DFT results

LaHg₅ [P6/mmm, no. 191] was studied in PBE, where its ΔE_f equals -0.14 eV/atom.
A 2D sheet of WVSSe₃ was studied in RPBE+SOC (remark: doubtful: it includes the strain energy of another functional's geometry), where its ΔE_f equals -0.56 eV/atom.
Within PET-MAD-S 1.6 (machine-learned potential), Au3In3N2As2 [P4mm] is found to have a ΔE_f of 0.49 eV/atom.
Zr₃Fe₂SiP₂ [Cmcm, no. 63] was studied in PBE, where its ΔE_f equals -1.01 eV/atom.
Within r²SCAN+SOC, Pb₂Pd₃Ge [R-3m, no. 166] (remark: doubtful: it includes the strain energy of another functional's geometry) is found to have a ΔE_f of -0.20 eV/atom.
Bi2Sb2S3Te3 [Cm] was studied in PET-MAD-S 1.6+D3(BJ) (machine-learned potential), where its ΔE_f equals -0.29 eV/atom.
Within LDA, Ni2NF [P-4m2] (remark: doubtful: it includes the strain energy of another functional's geometry) is found to have a ΔE_f of -0.70 eV/atom.
Ga₂PI [P3m1, no. 156] was studied in LDA (remark: doubtful: it includes the strain energy of another functional's geometry), where its ΔE_f equals -0.14 eV/atom.